We ran r²SCAN on Hf2NiRhCu2Al2 (P-4m2) and found that its resistivity times mean free path along worst axis is 13.9 ×10⁻¹⁶ Ω m². When CaY3Te4 (Cmmm) is calculated with r2SCAN+rVV10, the resistivity times mean free path along worst axis is 19.7 ×10⁻¹⁶ Ω m². We ran r2SCAN+U on Li2FeRh3O8 (R-3m) and found that its resistivity times mean free path along worst axis is 104 ×10⁻¹⁶ Ω m² and its spin polarisation of current is -100 %. When La4Bi2Sb (I-42d) is calculated with r2SCAN+rVV10, the resistivity times mean free path along worst axis is 47.9 ×10⁻¹⁶ Ω m² and the spin polarisation of current is 12 %. When Ta5Co4P4 (I4/m) is calculated with r²SCAN, the resistivity times mean free path along worst axis is 31.6 ×10⁻¹⁶ Ω m². We ran r²SCAN on MnPd7Sb2 (I4/mmm) and found that its resistivity times mean free path along worst axis is 17.9 ×10⁻¹⁶ Ω m² and its spin polarisation of current is 19 %. When Zr2SbSe6 (C2/m) is calculated with r2SCAN+rVV10, the resistivity times mean free path along worst axis is 221 ×10⁻¹⁶ Ω m². We ran r²SCAN on Sc8P3OS3 (R-3m) and found that its resistivity times mean free path along worst axis is 32.3 ×10⁻¹⁶ Ω m².